{"compound": "Y2PdAuAl4", "space_group": "Amm2", "system": "(010) surface, 4.3 Å film", "method": "PET-MAD-S 1.6 (machine-learned potential)", "surface formation energy [J m⁻²]": 1.46}
{"compound": "(11-20) IrB surface", "space_group": "P-6m2, no. 187", "system": "7.5 Å film", "method": "r²SCAN", "surface formation energy [J m⁻²]": 2.34}